DFT results

Within r2SCAN, Ca₂BiVO₆ in Cmc2₁ is found to have a mh* (∥ c) of 1.9 m₀, a hole effective mass along the b axis of 8.7 m₀ and a hole effective mass along the a axis of 30 m₀.